Computed values

With PBE, we obtain for SrPbTi2O6 in I-42m, #121 a formation energy of -2.72 eV/atom.
With PBE, we obtain for a Ga-on-Si substitution (GaSi) in LaNi2SnSi in I4mm, #107 (1 in 5) a substitution energy of 0.38 eV.
With LDA, we obtain for Ni4SnSi3 in Pmm2 a density of states within about 0.4 eV of the Fermi level of 0.332 states/eV per atom.
Calculations on the (001) surface of C49 TiSi2 in Cmcm (5.3 Å film) with PW91 yield a work function of 4.48 eV. Experimentally, TiSi2 (Fddd) has a work function of 3.95 eV.
Calculations on a neutral Ge monovacancy (VGe) in GeSi2N4 in Cc, #9 (28-atom cell, from the pure elements) with LDA (remark: doubtful: it includes the strain energy of another functional's geometry) yield a formation energy of 8.72 eV.
Calculations on Co2RuNi2Si10 in Imm2 with GFN1-xTB (tight binding) yield a volume of 14.6 Å³/atom.
Calculations on AgSbS3 in C2/m, #12 with PBEsol yield a hole mass (harmonic mean over directions) of 0.364 m_e.
Calculations on the (11-20) face of RhCo in P-6m2, #187 (6.6 Å film) with revPBE yield a density of states within about 0.2 eV of the Fermi level of 1.267 states/eV per atom, a spin polarisation near the Fermi level of -48.80 % and a largest spin moment on one atom of 2.101 μB.